First-principles data

1. C2CoCr2Fe3Ga2 [Fmmm]: r²SCAN mean interatomic distance between iron and its 2 nearest neighbouring atoms 1.902 Å